Calculated properties

Q: What does DD-PBE0 on HSE06 geometries give for the O-Zr pair (O_N–Zr_Al) in aluminum nitride (AlN) (charge +1, spin 1/2, about Cs symmetry, nucleus: Al with 4 N at 1.87 to 1.90 Å, 3.3 Å from the atom with the most spin)?
A: The e²qQ/h of ²⁷Al is -2.16 MHz and the N↑ − N↓ in the atom's Voronoi cell is 0.015 electrons.

Task: estimate the r²SCAN result for an O atom (bonded to 3 Ga; 2.94 Å from the defect) at interstitial H (charge +1; as a hydroxyl; nearest metals Zn at 2.3 Å, Ga at 2.6 Å, Ga at 2.6 Å, Zn at 2.6 Å and Zn at 2.7 Å) in amorphous Ga-Zn oxide (Ga:Zn = 1:1) (remark: such values missed their lab check; a learned potential made the glass).
Answer: ¹⁷O NMR quadrupolar coupling parameter C_Q 5.49 MHz and electric field gradient asymmetry parameter 0.22

Q: What does GGA-PBEsol give for Bi_1 on monolayer WS2 (unreacted with the surface) (remark: the same calculation in r2SCAN+rVV10 missed its lab check)?
A: The single-atom adsorption strength relative to the gas-phase atom (higher = more strongly bound) is 0.23 eV.

Task: estimate the DD-PBE0 on r2SCAN geometries result for an extra Fe atom in amorphous InGaZnO4 (Fermi level at mid-gap) (remark: not checked against measurements; a learned potential made the glass).
Answer: energetically favoured charge state 3 e

Q: What does LAK on r2SCAN geometries give for CdTe (F-43m) with Br on 6.25% of the Te sites (9.0×10²⁰ cm⁻³) (periodic array of neutral dopants, at the undoped r2SCAN+rVV10 lattice, no spin-orbit coupling) (remark: the same calculation in HSE06 missed its lab check)?
A: The Burstein–Moss shift of the undoped host at the same electron concentration in the rigid-band approximation is 1.209 eV, the rigid-band conductivity effective mass of the pure host at the same free-electron density is 0.363 m₀ and the unscreened ħω_p (undoped host, rigid bands, same electron concentration) is 1.85 eV.

Task: estimate the HSE06-D3(BJ)//r2SCAN+rVV10 with a ωB97M-V cluster correction result for the reaction O-WCl4* + BEt3 → O-WEtCl3* + BEt2Cl (ligand swap with a co-reactant; following O-H* + WCl5 → O-WCl4* + HCl; the grafted W is bonded to one O and one OH of the surface) on α-cristobalite SiO2(101) with 4.9 single silanols per nm² (1.63 nm² cell) (remark: not checked against measurements; the reference surface relaxed to a lower form).
Answer: activation energy from the adsorbed state 1.12 eV, transition-state energy relative to the separated reactants 0.46 eV, ΔE‡_rev (adsorbed products) 0.74 eV and ΔE‡_overall, largest rise from any state to a subsequent one, desorption step included 1.12 eV

Task: estimate the r2SCAN+rVV10 result for a C atom (in C2H2; bonded to H and C, and to 3 Ta of the surface; one of 2 alike) of reacted C2H4 (split into C2H2 (on Ta) and 2 × H (on Ta)) on clean (110) surface of tantalum (coverage 0.81 × 10¹⁴ cm⁻²) (remark: other products may be lower).
Answer: C-H bond distance 1.10 Å, bonded C–C distance 1.41 Å, d_min(C_ads–Ta_surf) 2.21 Å, longest adsorbate–surface C–Ta bond 2.37 Å and height h above the top non-H atom of the adsorbate-free slab 1.5 Å

Q: What does BEEF-vdW on rescaled rev-vdW-DF2 geometries give for subsurface interstitial F under the Al-terminated γ-TiAl(110) surface (indices of the four-atom cell, the most weakly bound atom of an adsorbed layer of 10.2 F atoms/nm² (7 per cell), with the others left on the surface, most stable site up to 2.15 Å deep) (remark: the same calculation in rev-vdW-DF2 missed its lab check on pure metals; metastable, as a structure with another adatom moved lies lower)?
A: The energy with respect to surface-adsorbed F is 2.50 eV.

Q: What does r²SCAN give for an O atom (bonded to 2 In, 1 Ga and 1 Zn; 2.79 Å from the defect) at an O vacancy holding one H (charge -1; as H on metal; the missing O was bonded to 2 In and 1 Ga; nearest metals Zn at 1.6 Å, Ga at 1.7 Å, In at 2.3 Å, In at 2.5 Å and In at 3.7 Å) in amorphous mixed oxide of indium, gallium and zinc in the atomic proportions 1:2:1 (remark: not checked against measurements; a learned potential made the glass; metals trap two of the electrons, and in HSE06 such forms are almost never as stable as charge +1; without the cell's charged background, about 0.2 eV higher per unit of positive charge; with the core hole its sign may differ)?
A: The initial-state ΔBE(O 1s) vs. the O mean in the defect-free film is -0.49 eV and the initial-state oxygen 1s core-electron binding energy minus that of the same atom without the defect is -0.04 eV.

Task: estimate the r²SCAN result for V impurity at the Sigma 3 (112) symmetric tilt boundary about [1-10] in bcc Mo (ground-state solute position, one solute per 0.73 nm² of boundary).
Answer: shortest V-Mo distance from the solute 2.69 Å, Bader partial charge of the V impurity atom 0.74 e and Voronoi volume of the V solute 15.4 Å^3

Task: estimate the binary-encounter-Bethe (BEB) theory on G0W0 levels//ωB97X-D3(BJ) result for gaseous ZnMe(NHtBu) (name: (tert-butylamido)(methyl)zinc) (remark: not checked against measurements).
Answer: total electron impact ionisation cross-section at 10 eV 0.318 Å², total electron impact ionisation cross-section at 12 eV 0.912 Å², total electron impact ionisation cross-section at 15 eV 2.92 Å², total electron impact ionisation cross-section at 20 eV 7.27 Å², total electron impact ionisation cross-section at 30 eV 13.6 Å² and total electron impact ionisation cross-section at 50 eV 19.0 Å²

Q: What does HSE give for the B-vacancy pair (B_Si–v_N) in sinoite (disilicon dinitride oxide) (lowest-energy configuration for each charge state) (remark: the pair may not be bound; it may have changed its form; not checked against measurements)?
A: The strain-induced shift in formation energy under -2% in-plane biaxial strain on (001), q = -2, EF = E_VBM is -311 meV.

Task: estimate the r²SCAN result for a Zn atom (bonded to 3 O; to 4 O without the defect; 2.89 Å from the defect) at an O vacancy with one H 3.9 Å away (charge -1; as H on metal; the missing O was bonded to 1 In and 3 Zn; the metals nearest to the vacant site are Zn at 1.5 Å, Zn at 1.7 Å, Zn at 1.8 Å, Zn at 2.6 Å and Zn at 2.9 Å) in non-crystalline In-Zn oxide of metal composition In:Zn = 1:3 (remark: such values missed their lab check; a learned potential made the glass; metals trap two of the electrons, and in HSE06 such forms are almost never as stable as charge +1).
Answer: ⁶⁷Zn NMR quadrupolar coupling parameter C_Q 45.8 MHz and electric field gradient asymmetry parameter 0.60

Q: What does r²SCAN give for an O atom (neighbours Ga at 1.86 Å (which has 5 O), Ga at 1.87 Å (4 O), Ga at 1.88 Å (3 O); 2.85 Å from the defect) at an O vacancy (charge +1; the missing O was bonded to 3 Ga; nearest metals Ga at 1.6 Å, Ga at 2.1 Å, Ga at 2.2 Å, Ga at 3.1 Å and Zn at 3.3 Å) in non-crystalline Ga-Zn oxide of metal composition Ga:Zn = 2:1 (remark: not checked against measurements; a learned potential made the glass; this form is never the stable one in HSE06)?
A: The contact hyperfine parameter for O-17 is -52.4 MHz, the principal value of A(¹⁷O) with the smallest magnitude is -41.2 MHz, the intermediate-magnitude principal value of the ¹⁷O hyperfine tensor is -41.5 MHz and the ¹⁷O hyperfine tensor eigenvalue of greatest magnitude is -74.5 MHz.

Q: What does ωB97M-V/SMD//B3LYP-D4 give for the second transition state in the aqueous cleavage of the Si-Si bond of SiH2F-SiH3 (a cluster model of silicon) by HF2⁻ with NH4⁺ (3 further explicit waters, etchant at 1 mol/L, its parts already together, associative path; at this point: Si-Si breaks)?
A: The Si-Si Wiberg bond order (bond to the leaving group) is 0.26, the intrinsic atomic orbital partial charge on the central silicon atom is 1.40 e and the IAO charge q(Si) of the leaving atom is -0.21 e.

Q: What does HSE give for missing O atom with N added, near the boundary of amorphous HfO2 on amorphous SiO2 (0.3 angstroms inside the HfO2 (amorphous) from interface 1) (remark: one site in one model; not checked against measurements)?
A: The nitrogen binding energy (positive when bound, relative to the free atom) for a charge-conserving reaction at q = +1 is 4.19 eV, the nitrogen binding energy (positive when bound, relative to the free atom) for a charge-conserving reaction at q = 0 is 4.85 eV and the E_bind of N (isolated-atom reference, positive = stable against loss of the atom), EF at the amorphous HfO2 CBM is 8.83 eV.

Q: What does HSE06 (partly with r2SCAN force constants) + T-matrix and Boltzmann transport give for K on C's site in 4H-SiC (P63mc) (4H polytype, hexagonal (h) C site, charge +1, 2 unpaired electrons, no free-carrier scattering, 1e20 defects/cm³) (remark: the same calculation in r2SCAN missed its lab check on dopants that give free carriers; the defect's scattering is probably a little low; leaves out scattering by the defect's spin or reorientation; from a small supercell, whose images affect the defect strongly)?
A: The defect contribution to the mean phonon scattering rate at 2 THz is 0.67 ns⁻¹, the defect contribution to the mean phonon scattering rate at 3 THz is 9.5 ns⁻¹, the defect contribution to the mean phonon scattering rate at 4 THz is 530 ns⁻¹, the defect contribution to the mean phonon scattering rate at 6 THz is 45 ns⁻¹, the defect contribution to the mean phonon scattering rate at 8 THz is 110 ns⁻¹ and the defect contribution to the mean phonon scattering rate at 12 THz is 160 ns⁻¹.

Q: What does ωB97X-D3(BJ) give for the precursor complex in the gas-phase ligand metathesis of RhCl(CO)2 with GeH4 giving RhH(CO)2 and GeH3Cl (singlet spin state)?
A: The d(Rh–Cl) for the bond broken by the reaction is 2.31 Å, the Mayer bond order of the Rh–Cl bond broken in the reaction is 0.75, the d(Ge–H) for the bond broken by the reaction is 1.67 Å, the Mayer bond order of the Ge–H bond broken in the reaction is 0.52, the r(Rh–H) for the bond made in the reaction is 1.70 Å and the MBO(Rh–H) for the bond formed during the reaction is 0.43.

Task: estimate the optB88-vdW//rev-vdW-DF2 result for SiHCl3(ads) on C54-TiSi2(111) (Si-term., 10.3 Cl/nm² preadsorbed) (surface cell area 1.36 nm²) (remark: the same calculation in rev-vdW-DF2 missed its lab check on clean surfaces; the surface itself rearranges; the layer rearranges into a lower form than its reference; the layer has a lower arrangement that the search missed; may include a further rebuilding of the surface).
Answer: adsorption energy (negative values indicate binding) -0.55 eV

Q: What does HSE06 + one-dimensional multiphonon theory give for an Os substitutional on Ga in gallium phosphide (GaP) (total spin moment of 1 μB in the 0 charge state and 2 μB in the -1 charge state) (remark: the spin is unsure; from an extrapolated curve; other routes probably dominate; such values missed their lab check badly, and real capture can be far faster)?
A: The σn (direct multiphonon, 300 K, q = 0) is 3.8e-21 cm², the σn (direct multiphonon, 150 K, q = 0) is 5.2e-23 cm², the σn (direct multiphonon, 450 K, q = 0) is 7.1e-20 cm², the electron capture coefficient Cn at room temperature by direct multiphonon capture, initial charge state 0 is 7.1e-14 cm³/s and the apparent activation energy for thermally activated electron capture, from σn(T) near 300 K, capture at charge 0 is 0.19 eV.

Task: estimate the PBEsol at r2SCAN's lattice result for Zr on Y's site next to interstitial H in cubic Y2O3 (Ia-3) (charge 0, C1 symmetry, local vibrational mode: the 2nd highest of 3).
Answer: mode frequency (harmonic) 1058 cm-1

Q: What does r2SCAN on r2SCAN+rVV10 geometries give for intact adsorbed EtOH on hydroxylated (0001) surface of α-Al2O3 with OH coverages of 5.1 nm⁻² (terminal) and 5.1 nm⁻² (bridging) (coverage 0.73 × 10¹⁴ cm⁻²) (remark: a bond of the surface opens)?
A: The ΔE_vac (adsorbate-covered minus adsorbate-free surface) is -1.09 eV.

Q: What does DD-PBE0 on HSE06 geometries give for the Ga-Li pair (Ga_Mg–Li_Mg) in magnesium oxide (MgO) (Q = +1, S = 1/2, point group ~Cs) (remark: HSE06, which gave the structure, may spread the hole too far)?
A: The summed spin population Σρ(Ga) is 0.00 electrons, the summed spin population Σρ(Li) is 0.00 electrons, the summed spin population Σρ(Mg) is -0.02 electrons and the summed spin population Σρ(O) is 1.02 electrons.

Task: estimate the GGA-PBEsol result for the band of the Ge-Si stretch of SiH3 bonded to Ge (one mode per cell) at the reacting site after the step SiH4(g) → SiH3* + H* (at neighbouring atoms of two dimers in one row (bare Ge and bare Ge)) on clean Si(001)-2×1 (2.4 nm² cell) (remark: not checked against measurements; the product may have lower forms).
Answer: IR intensity per cell from the dynamic dipole normal to the surface 0.0 km/mol